DFT results

compound  system  theory  remark  Ga-69 isotropic HFCC [MHz]  smallest-magnitude principal component of the ⁶⁹Ga HFC tensor [MHz]  ⁶⁹Ga hyperfine principal value (intermediate in magnitude) [MHz]  principal ⁶⁹Ga HFCC (largest in magnitude) [MHz]
amorphous-phase InGaZnO₄  Ga atom (neighbours O at 1.84, 1.84 and 1.90 Å; nearest metal Zn at 3.03 Å; 1.73 Å from the defect) with the most spin in its sphere at an O vacancy (charge +1; the missing O was bonded to 1 Ga and 2 Zn; nearest metals Ga at 1.7 Å, Zn at 2.1 Å, Zn at 2.4 Å, Ga at 3.2 Å and Ga at 3.4 Å)  LAK on r2SCAN geometries  not checked against measurements; a learned potential made the glass; it may ionize in a larger cell; the isotropic part lacks core polarization; this form is never the stable one in HSE06  2152  2085  2085  2286